DFT (LDA) gives Cd1 Mg4 S5 [R3m] an average electron effective mass of 0.21 m_0.

LAK gives Al1 Mg4 Nb1 O8 [F-43m] (remark: doubtful) an average electron effective mass of 3.07 m_0.

hybrid DFT (HSE06) predicts that Cu3 K1 Li2 P2 [R-3m] (remark: doubtful) has an average electron effective mass of 0.34 m_0.

DFT (PBEsol) predicts that Ag1 Mg1 Na1 S4 Sn1 [I-4] has an average electron effective mass of 0.24 m_0.